First-principles data

We ran DFT (r2SCAN) on NaNiW2O8 (P-3m1) and found that its theoretical gap between filled and empty bands at the mesh's k-points, which can be wider than the band gap (0 if under 0.1 eV) is 0.00 eV.

We ran DFT (r2SCAN) on rhombohedral Sr3CdCrO6 (R-3c) and found that its theoretical gap between filled and empty bands at the mesh's k-points, which can be wider than the band gap (0 if under 0.1 eV) is 0.00 eV.